Calculated properties

| crystal | space group | case | method | remark | formation enthalpy [eV atom⁻¹] |
|---|---|---|---|---|---|
| HfZrNi2Au2Si4 | P-4m2 | periodic 2/2 multilayer | vdW-DF | doubtful: it includes the strain energy of another functional's geometry | -0.27 |